La₂Cu₃ZnAl₄ (P-4m2), Zn_Cu (q = 0) (4-fold site), 30-atom simulation cell; PBEsol; DOS near EF (about ±0.4 eV) 0.562 states/eV per atom
In₆SeS (P2/m); r²SCAN+rVV10; DOS near EF (about ±0.4 eV) 0.354 states/eV per atom
Fe₇Co₅PdNi (P4mm), Ru_Co (site 3 of 5), 20% Ru-doped; rMS-RPBEl; DOS near EF (about ±0.4 eV) 0.753 states/eV per atom; degree of spin polarisation around EF -40.65 %; M_tot per cell 27.4 μB; maximum site-projected spin moment 2.973 μB
BaMnFeP₂ (I-4m2), As_P, 1/10 substitution; PBEsol; DOS near EF (about ±0.4 eV) 0.831 states/eV per atom; degree of spin polarisation around EF -37.96 %; M_tot per cell 6.596 μB; maximum site-projected spin moment 1.162 μB
Zr₅Sn₃N (P6₃/mcm), v_Zr (q = 0) (8-fold site), 36-atom simulation cell; HSE06; DOS near EF (about ±0.4 eV) 0.453 states/eV per atom
Ta₂W₃C₅ (P-6m2); HISS; DOS near EF (about ±0.4 eV) 0.312 states/eV per atom
TiSn₃S₆Te₂ (P3m1); r²SCAN+D3(BJ) (remark: doubtful); DOS near EF (about ±0.4 eV) 0.257 states/eV per atom
TaSn₃S₆Se₂ (Pm); r²SCAN-L; DOS near EF (about ±0.4 eV) 0.182 states/eV per atom
NbMo₂ReS₈ (Pmm2), P_S (next to 1 Mo and 2 Re), 1/16 substitution; rev-vdW-DF2; DOS near EF (about ±0.4 eV) 0.294 states/eV per atom
PtSbSe (P3m1), Mo substituting for Sb, 1 in 9; HSE06; DOS near EF (about ±0.4 eV) 0.296 states/eV per atom
Mn6FePt (P4/mmm); mBEEF (remark: doubtful); DOS near EF (about ±0.4 eV) 0.961 states/eV per atom; degree of spin polarisation around EF -11.03 %; maximum site-projected spin moment 3.061 μB
Zr3Ti3NbN7 (R3m); BEEF-vdW; DOS near EF (about ±0.4 eV) 0.415 states/eV per atom